We ran mBEEF on KVS2O8 (C2/m) and found that its net spin moment is 0.17 Bohr magnetons per atom.
We ran MVS on VPt₂S₄Te₂ (C2/m) and found that its net spin moment is 0.15 Bohr magnetons per atom.
We ran LDA on Co₃CuO (Pm-3m) and found that its net spin moment is 0.75 Bohr magnetons per atom.
We ran HSE06 on LuVO₃ perovskite (at 15 GPa) and found that its net spin moment is 0.40 Bohr magnetons per atom.
We ran HSE06 on FeCo₆Ga₃ (P2₁/m) (+1.5% uniaxial strain along [100]) and found that its net spin moment is 1.21 Bohr magnetons per atom.
We ran HSE06 on UCoP₂ (P4/nmm) and found that its net spin moment is 0.74 Bohr magnetons per atom.
When MoCo₂Pt (I4/mmm) is calculated with GGA-PBEsol, the net spin moment is 0.00 Bohr magnetons per atom.
When MnNi₂Co₃ (C2/m) is calculated with HISS, the net spin moment is 1.79 Bohr magnetons per atom.